* initially clean Cu(111) with 6.1 F atoms added per nm², recoil ejection of CuF from the surface, outward normal recoil on the CuF moiety as a whole, bridging ligands shared with neighbours included, surface coordination 9 Cu-Cu/2 F-Cu, Cu 1.44 Å down from the highest atom, 0.66 nm² surface cell, 0 K, 5.356 eV, one trajectory: r2SCAN molecular dynamics (remark: may be off, as the trajectory didn't conserve energy well) Δz of CuF at 145.53 fs 3.50 Å, Δz of CuF at 181.49 fs 4.04 Å, Δz of CuF at 217.45 fs 4.51 Å